Simulation summary

Fe2RhPt2Al (space group P2/m, monoclinic) was studied in r2SCAN, where its bulk modulus equals 209 GPa.